First-principles data

formula; case; functional; remark; core-level Hf 4f7/2 binding-energy shift (relative to Hf bonded to 4 N in gaseous Hf(NEtMe)4) [eV]; initial-state part of the Hf 4f7/2 shift (relative to Hf bonded to 4 N in gaseous Hf(NEtMe)4) [eV]; final-state (screening) part of the Hf 4f7/2 shift (relative to Hf bonded to 4 N in gaseous Hf(NEtMe)4) [eV]
hydroxylated monoclinic HfO2(-111) surface (2.3 terminal OH/nm², 2.3 bridging OH/nm²); "Hf atom (in C6H17HfN2; bonded to H and 2 N, and to 2 O of the surface) of the adsorbed product of the step O-Hf(NEtMe)3* → O-HfH(NEtMe)2* + MeN=CHMe (earlier: Hf(NEtMe)4 binds at O-H and loses NEtMe as HNEtMe), coverage 0.76 per nm²"; r²SCAN ΔSCF on r²SCAN+rVV10 geometries; "not checked against measurements; the product may have lower forms; less sure for a transition metal in a compound"; 0.42; 1.25; -0.83